CsAuSe (Cmcm) | GW (G₀W₀@PBE) | calculated min. direct gap 3.214 eV
hexagonal Rb<sub>5</sub>AgTe<sub>3</sub> (P-62m, #189) | PET-OMat-S (machine-learned potential) (remark: without LO-TO splitting) | ω<sub>max</sub>(Γ) 121 cm^-1